formula, functional, result
"Cu Σ5(210) GB with interstitial S (site 1), substitutional O (loose site) and a vacancy (tight site)", PET-MAD (a learned potential), segregation energy per defect -0.761 eV; boundary energy -0.259 J/m²; excess volume 2.22 Å
Ru (10-13) GB with O interstitials at sites 1 and 3, DFT (r2SCAN), segregation energy per defect -1.71 eV; boundary energy -1.66 J/m²; excess volume 0.889 Å; specific resistance 0.842 fΩ m²
Ru (10-13) GB structure 2 with S_i at site 1 and S_Ru at the loose site, PET-MAD (a learned potential), segregation energy per defect -0.571 eV; boundary energy 0.0956 J/m²; excess volume 1.10 Å
Mo Σ13(320) GB with two C interstitials (sites 1 and 2) and one substitutional C (compressed site), PET-MAD (a learned potential), segregation energy per defect -1.57 eV; boundary energy -0.419 J/m²; excess volume 0.518 Å
a Σ19(331) grain boundary in Rh with F for its roomy atom, "LDA (Quantum ESPRESSO, on a learned potential's structure)", segregation energy per defect -2.53 eV; boundary energy -1.12 J/m²
Σ27(552) CSL boundary in molybdenum with an interstitial S atom in void 1, DFT (r2SCAN), segregation energy per defect -2.67 eV; boundary energy 1.09 J/m²; excess volume 0.569 Å; specific resistance 0.8618 fΩ m²
a Σ3(111) grain boundary in Mo with O in hole 1 and C in hole 3, PET-MAD (a learned potential), segregation energy per defect -1.50 eV; boundary energy -0.989 J/m²; excess volume 1.06 Å
Ru (10-14) grain boundary with Cl at interstitial site 1, PET-MAD (a learned potential), segregation energy per defect -1.88 eV; boundary energy 0.459 J/m²; excess volume 0.645 Å
Σ19(116) Cu grain boundary with C at interstitial sites 1 and 3, PET-MAD (a learned potential), segregation energy per defect -0.0662 eV; excess volume 0.468 Å
Σ13(134) grain boundary in rhodium with silicon segregated to interstitial site 1, DFT (r2SCAN), segregation energy per defect -1.50 eV; boundary energy 0.958 J/m²; excess volume 0.555 Å; specific resistance 0.4941 fΩ m²
(10-15) ruthenium grain boundary decorated with S in interstitial void 3 and on the loosely packed Ru site plus C on the tightly packed Ru site, PET-MAD (a learned potential), segregation energy per defect -0.977 eV; boundary energy 0.264 J/m²; excess volume 1.09 Å
Σ3(112) twin boundary in Ir with B occupying interstitial position 1, PET-MAD (a learned potential), segregation energy per defect -1.30 eV; boundary energy -0.306 J/m²; excess volume 0.394 Å
"a Σ3(112) grain boundary in Mo with its roomy atom taken out, in a 3-fold cell", PET-MAD (a learned potential), segregation energy per defect -0.289 eV; excess volume 0.330 Å
"Cu Σ9(221) GB + O_i (site 1, 3× cell)", PET-MAD (a learned potential), segregation energy per defect -0.922 eV; excess volume 0.344 Å
"Σ3(111) grain boundary in Cu with C in hole 1 and its roomy atom taken out and S for its tight atom, in a 4-fold cell", PET-MAD (a learned potential), segregation energy per defect -0.0822 eV; boundary energy 0.707 J/m²; excess volume 1.30 Å
Ru (11-21) grain boundary with P at interstitial site 1, PET-MAD (a learned potential), segregation energy per defect -0.0309 eV; boundary energy 0.657 J/m²; excess volume 0.811 Å
Rh Σ19(116) GB with interstitial H (site 1) and S (site 3) plus substitutional H (expanded site) and P (compressed site), "r2SCAN (our DFT code, on a learned potential's structure, mesh ang: 32)", segregation energy per defect -0.657 eV; boundary energy 0.538 J/m²
Σ5(310) boundary of copper with its compressed atomic site left vacant, PET-MAD (a learned potential), segregation energy per defect -0.526 eV; boundary energy 1.47 J/m²; excess volume 0.471 Å
S-doped Ir Σ9(221) grain boundary (interstitial positions 1 and 2 both occupied), "r2SCAN (VASP, on a learned potential's structure, coarse mesh)", segregation energy per defect -2.21 eV
Σ3(112) twin boundary in W with P occupying interstitial position 1, "r2SCAN (our DFT code, on a learned potential's structure, coarse mesh)", segregation energy per defect -0.89 eV
Ru (20-23) GB with C interstitials at sites 1 and 2, PET-MAD (a learned potential), segregation energy per defect -0.915 eV; boundary energy 0.55 J/m²; excess volume 0.467 Å
Σ17(223) grain boundary in Cu with P at interstitial site 1 and Si at interstitial site 2, "r2SCAN (our DFT code, relaxing)", segregation energy per defect -0.137 eV; boundary energy 0.547 J/m²; excess volume 1.02 Å; specific resistance 0.4605 fΩ m²
a Σ9(221) grain boundary in Cu with C in hole 1 and C in hole 3 and O for its roomy atom and S for its tight atom, "r2SCAN (our DFT code, relaxing)", segregation energy per defect -0.679 eV; boundary energy -1.39 J/m²; excess volume 2.32 Å; specific resistance 1.802 fΩ m²
Ir Σ11(113) grain boundary with Si at interstitial site 1 and H substituted at the tight site, DFT (r2SCAN), segregation energy per defect -0.605 eV; boundary energy -0.979 J/m²; excess volume 1.22 Å; specific resistance 0.7909 fΩ m²
(11-21) grain boundary of Ru interstitially co-doped with O at site 1 and C at site 3, DFT (r2SCAN), segregation energy per defect -0.431 eV; boundary energy 0.361 J/m²; excess volume 0.741 Å; specific resistance 0.8295 fΩ m²
"Σ9(114) grain boundary in W, second form, with B in hole 1 and B in hole 2 and C in hole 3", PET-MAD (a learned potential), segregation energy per defect -3.12 eV; boundary energy -0.695 J/m²; excess volume 0.536 Å
Σ5(310) Rh GB with O_i at site 1, PET-MAD (a learned potential), segregation energy per defect -0.906 eV; excess volume 0.580 Å
O-doped Mo Σ3(112) GB (open and compact sites both substituted), PET-MAD (a learned potential), segregation energy per defect -2.27 eV; boundary energy -5.37 J/m²; excess volume 1.13 Å
Σ5(310) Mo GB interstitially co-doped with C at position 1 and S at position 2, PET-MAD (a learned potential), segregation energy per defect -2.13 eV; excess volume 1.05 Å
(10-11) ruthenium grain boundary containing a substitutional fluorine impurity at its spacious site, PET-MAD (a learned potential), segregation energy per defect -1.31 eV; excess volume 1.05 Å
Σ = 11 (113) boundary in rhodium containing one B interstitial at position 1 and one H interstitial at position 2, DFT (r2SCAN), segregation energy per defect -0.41 eV; boundary energy -0.594 J/m²; excess volume 0.661 Å
a Σ13(134) grain boundary in Cu with S in hole 1, "LDA (VASP, on a learned potential's structure, mesh ang: 32)", segregation energy per defect -0.696 eV; boundary energy 0.69 J/m²